With DFT-r2SCAN, we obtain for KTlReF6 in P-31c a μ_0M_s of 0.21 T. Calculations on Y3Ga3Al2 in Cmcm with DFT-r2SCAN yield a μ_0M_s of 0.076 T and a spin polarization P at the Fermi energy of 2 %. With r2SCAN+U+rVV10, we obtain for TlAgMoCl6 in P21 a μ_0M_s of 0.10 T. With DFT-r2SCAN, we obtain for Cs2CuF8 in C2/m a μ_0M_s of 0.058 T. Calculations on K2PbNi(NO2)6 in Fm-3 with r2SCAN+U yield a μ_0M_s of 0.079 T. With DFT-r2SCAN, we obtain for Ni3PtCu in C2/m a μ_0M_s of 0.43 T and a spin polarization P at the Fermi energy of -64 %. Calculations on FeNi3 in Pmmm with DFT-r2SCAN yield a μ_0M_s of 1.35 T and a spin polarization P at the Fermi energy of -63 %. Experiment gives FeNi3 (phase not stated) a saturation magnetisation of 1.22 T. Calculations on Ti6Ni5Rh in C2/m with DFT-r2SCAN yield a μ_0M_s of 0.15 T and a spin polarization P at the Fermi energy of 31 %. Calculations on Fe2TiV3(PO4)6 in P1 with r2SCAN+U yield a μ_0M_s of 0.35 T. With DFT-r2SCAN, we obtain for Ni13Ga5 in C2/m a μ_0M_s of 0.015 T and a spin polarization P at the Fermi energy of 3 %. With r2SCAN+U, we obtain for SrCeInCl6 in P-31c a μ_0M_s of 0.037 T. Calculations on Tl3MnPu2Se6 in C2/m with r2SCAN+rVV10 yield a μ_0M_s of 0.49 T and a spin polarization P at the Fermi energy of 100 %.